Simulation summary

## In4MgSc3 (I4/mmm)
r²SCAN results
small-sphere absorption in water over the 400–700 nm range: 14 μm²/μm³
small-sphere absorption in water over the 700–1350 nm range: 5.9 μm²/μm³

## Cl6CsFe2 (C2)
r²SCAN+U+rVV10 results
magnetization M: 0.0 μB per atom

## TbIr2B2 (Fddd)
r²SCAN results
elastic shear modulus: 51.3 GPa
elastic modulus: 142 GPa
Poisson coefficient: 0.39
density ρ: 12.9 g cm⁻³
bulk modulus −V(∂P/∂V): 210 GPa
universal elastic anisotropy (A_U): 4.0

## Ba2F8In (P-1)
r²SCAN results
CBM effective mass: 47.00 m_e